Calculated properties

formula, space group, case, functional, result
SnZnSSe, P4/mmm, fixed PbZnSSe cell, r2SCAN, mean distance to the nearest neighbour 2.820 Å; mean distance from the Sn site to its 6 nearest neighbours 2.848 Å
Zr₃Si₂, P4/mbm, fixed La₃Si₂ cell, r2SCAN, mean distance to the nearest neighbour 2.959 Å; mean distance from the Zr site to its first shell of neighbours 3.215 Å
IrSi (iridium monosilicide), Pm3̄m, fixed CoSi cell, PBEsol, mean distance to the nearest neighbour 2.384 Å; mean distance from the Ir site to its 8 nearest neighbours 2.384 Å
GaAlO₃, R3̄, "-3% uniaxial deformation along [112̄0], cell otherwise fixed", PBE, mean distance to the nearest neighbour 1.870 Å; shortest distance from Al to its first shell of neighbours 1.851 Å; longest distance from Al to its first shell of neighbours 1.968 Å
Mg₂CdZn₃O₆, P3m1, "(0001) in-plane biaxial strain of +3%, no out-of-plane cell relaxation", PBE, mean distance to the nearest neighbour 2.041 Å; shortest distance from Cd to its first shell of neighbours 2.189 Å; longest distance from Cd to its first shell of neighbours 2.307 Å
Mo₆RuNi, Pm3̄, "-4.5% uniaxial deformation along [001], cell otherwise fixed", PBEsol, mean distance to the nearest neighbour 2.457 Å; shortest distance from Mo to its first shell of neighbours 2.325 Å; longest distance from Mo to its first shell of neighbours 2.974 Å
HfZrW₂Cr₂, Imm2, "+1.6% uniaxial deformation along [010], cell otherwise fixed", PBEsol, mean distance to the nearest neighbour 2.708 Å; shortest distance from W to its first shell of neighbours 2.588 Å; longest distance from W to its first shell of neighbours 2.678 Å
CdHgSTe, Pmm2, "+1% biaxial strain in the (001) plane, other dimensions held", PBE, mean distance to the nearest neighbour 2.719 Å; shortest distance from S to its first shell of neighbours 2.620 Å; longest distance from S to its first shell of neighbours 2.670 Å
CaBAs, C2/m, "(001) in-plane biaxial strain of -3.6%, no out-of-plane cell relaxation", r2SCAN, mean distance to the nearest neighbour 2.226 Å; shortest distance from As to its first shell of neighbours 2.465 Å; longest distance from As to its first shell of neighbours 2.594 Å
ZrTe₂ (zirconium ditelluride), -, "two-dimensional crystal, uniaxial strain ε_xx = +0.5%, x ∥ shortest lattice vector", PBEsol, mean distance to the nearest neighbour 2.876 Å; height between the outermost atoms 3.624 Å; shortest distance from Te to its first shell of neighbours 2.876 Å; longest distance from Te to its first shell of neighbours 2.879 Å; transverse strain in the plane -0.112 %
ordered Hf₀.₅Ti₀.₅S₂, -, "two-dimensional crystal, both in-plane lattice constants changed by +1%", PBE, mean distance to the nearest neighbour 2.477 Å; height between the outermost atoms 2.873 Å; shortest distance from Hf to its first shell of neighbours 2.545 Å; longest distance from Hf to its first shell of neighbours 2.548 Å
FeCl₂ (ferrous chloride), C2/m, fixed MnCl₂ cell, rev-vdW-DF2, mean distance to the nearest neighbour 2.472 Å; mean distance from the Fe site to its 6 nearest neighbours 2.487 Å
TaMoN, P4/nmm, "+1.6% uniaxial deformation along [100], cell otherwise fixed", PBE, mean distance to the nearest neighbour 2.199 Å; shortest distance from N to its first shell of neighbours 2.185 Å; longest distance from N to its first shell of neighbours 2.274 Å
ordered GeSe₀.₇₅Te₀.₂₅, Pm, "(001) in-plane biaxial strain of -3%, no out-of-plane cell relaxation", r2SCAN+rVV10, mean distance to the nearest neighbour 2.564 Å; shortest distance from Ge to its first shell of neighbours 2.537 Å
Ag₂Cu₃NiSn₂, Pm, "-4.5% uniaxial deformation along [010], cell otherwise fixed", PBE, mean distance to the nearest neighbour 2.640 Å; shortest distance from Ni to its first shell of neighbours 2.624 Å; longest distance from Ni to its first shell of neighbours 3.130 Å
PbO (lead(II) oxide), -, "two-dimensional crystal, fixed SnO cell", r2SCAN, mean distance to the nearest neighbour 2.278 Å; height between the outermost atoms 2.546 Å; mean distance from the Pb site to its 4 nearest neighbours 2.278 Å
HfS2, -, "sheet, -1% uniaxial strain along a shortest lattice vector", PBE, mean distance to the nearest neighbour 2.550 Å; height between the outermost atoms 2.904 Å; shortest distance from Hf to its first shell of neighbours 2.550 Å; longest distance from Hf to its first shell of neighbours 2.558 Å; transverse strain in the plane 0.184 %
Ge₅SiP₆, -, "two-dimensional crystal, both in-plane lattice constants changed by +4.8%", PBEsol, mean distance to the nearest neighbour 2.365 Å; height between the outermost atoms 4.681 Å; shortest distance from P to its first shell of neighbours 2.276 Å; longest distance from P to its first shell of neighbours 2.422 Å
ordered Sn₀.₂Si₀.₈, Imma, fixed GeSi₄ cell, PBE, mean distance to the nearest neighbour 2.354 Å; mean distance from the Sn site to its 4 nearest neighbours 2.498 Å
α-yttrium trialuminide, -, "(0001) in-plane biaxial strain of -3.6%, no out-of-plane cell relaxation", PBEsol, mean distance to the nearest neighbour 2.786 Å; shortest distance from Al to its first shell of neighbours 2.726 Å; longest distance from Al to its first shell of neighbours 3.280 Å
WTiV2O8, C2/m, "+4.5% uniaxial strain along [100], other dimensions held", PBE, mean distance to the nearest neighbour 1.969 Å; shortest distance from V to its first shell of neighbours 1.965 Å; longest distance from V to its first shell of neighbours 2.080 Å
NiCu₃, Cmmm, "(100) in-plane biaxial strain of +2.4%, no out-of-plane cell relaxation", PBEsol, mean distance to the nearest neighbour 2.508 Å; shortest distance from Cu to its first shell of neighbours 2.508 Å; longest distance from Cu to its first shell of neighbours 2.573 Å
litharge-type tin monoxide, -, "(001) in-plane biaxial strain of +2%, no out-of-plane cell relaxation", rVV10, mean distance to the nearest neighbour 2.289 Å; shortest distance from O to its first shell of neighbours 2.289 Å; longest distance from O to its first shell of neighbours 2.289 Å
SnSi9, R3m, +2.25% shear strain between [11-20] and [0001], PBE, mean distance to the nearest neighbour 2.381 Å; shortest distance from Si to its first shell of neighbours 2.349 Å; longest distance from Si to its first shell of neighbours 2.612 Å